Simulation summary

Formula; Symmetry; System; Functional; Result; lab value
indium(III) antimonide-I; -; -; r2SCAN+rVV10; calculated smallest direct gap 0.11 eV; band gap = 0.17 eV (sphalerite, 300 K, direct)
monoclinic NaAg2GaF6; P21/c; -; r2SCAN0; net magnetic moment μ 0.00 μ_B/atom; -
double perovskite Ba2CoReO6; -; temperature: 300; Boltzmann equation in PET-OMat, on a structure that the potential relaxed and DFT didn't; "MLIP-BTE average phonon linewidth normalized by frequency at 300 K 2.44 %; MLIP-BTE fraction of phonon thermal conductivity arising from intermode tunneling at 300 K 6.35 %; Γ_4ph/Γ_total of heat-carrying modes (300 K, BTE, ML potential) 10.2 %; cutoff MFP giving half of the total lattice thermal conductivity at 300 K by the BTE with a machine-learned force field 20.3 nm"; -
SrNi2(AsO4)2; I41cd; -; r2SCAN+U; incompressibility 108 GPa; -